{"compound": "in-plane N_S + V_S pair in a suspended 2H-WS₂ monolayer", "method": "dielectric-dependent range-separated hybrid r2SCAN", "most stable charge with Fermi level in mid gap [e]": -1, "highest stable charge [e]": 1, "lowest stable charge [e]": -1}
{"compound": "palladium on the nitrogen site in freestanding monolayer h-BN", "method": "rev-vdW-DF2", "most stable charge with Fermi level in mid gap [e]": 0.00}
{"compound": "MoS₂ (2H, freestanding monolayer, 2% biaxial compression) with Mo in place of one S atom", "method": "dielectric-dependent range-separated hybrid r2SCAN", "most stable charge with Fermi level in mid gap [e]": 0.00, "highest stable charge [e]": 1, "lowest stable charge [e]": -1}
{"compound": "Ti adatom on free-standing monolayer 2H-WSe₂", "method": "dielectric-dependent range-separated hybrid r2SCAN", "most stable charge with Fermi level in mid gap [e]": 1, "highest stable charge [e]": 2, "lowest stable charge [e]": 0.00}
{"compound": "Ta on Mo's site beside an adatom of H in free-standing monolayer 2H-MoSe2", "method": "rev-vdW-DF2", "most stable charge with Fermi level in mid gap [e]": 0.00}